crystal, symmetry, functional, calculated band gap [eV]
Li2ClBr, "P4/mmm, No. 123", TPSS, 5.68
Ba4SnPbO8, "Cmmm, No. 65", HSE06@PBE, 3.21